SiC, Al migration by the interstitial mechanism, 4H, charge +1 by RPA+ on HSE06's orbitals (remark: this method missed its lab check) => barrier height for (0 0 1) in-plane migration 1.28 eV
SrCaNF (R3m), O_F by r2SCAN with HSE06 band edges (remark: further charges may be stable) => charge-state transition level (0/1-) referenced to the VBM 0.66 eV, charge-state transition level (0/1-) under the CBM 2.19 eV